DFT results

compound	space group	method	remark	net magnetic moment [μB per atom]	experiment
CrMn2SbO6	R3	r2SCAN	the magnetic order is undecided	0.00	-
SnAs4S7	P-3m1	HSE06+D3	-	0.00	-
ZnNa4TeO6	C2	r2SCAN	-	0.00	-
Zn3Hf2O7 (zinc hafnium oxide)	Cmc21	r2SCAN	-	0.00	-
SrHgSn	P63mc	r2SCAN+rVV10	-	0.00	-
niter (KNO3)	-	HSE06	-	0.00	-
Ca5GeSi2	I4/mcm	PBEsol	-	0.00	-
CuBi2Se3Cl	P21/m	r2SCAN+rVV10	-	0.00	-
Fe4B	Pm-3m	r2SCAN	-	2.15	Fe4B (amorphous): saturation moment per atom 1.6 μB (approximate value, per Fe atom)
AuSi (gold silicide)	Imma	r2SCAN+rVV10	-	0.00	-
LaMgGa	P-62m	r2SCAN+rVV10	-	0.00	-
BaCu4O4 (barium copper oxide)	P4/nbm	r2SCAN	the magnetic order is undecided	0.22	-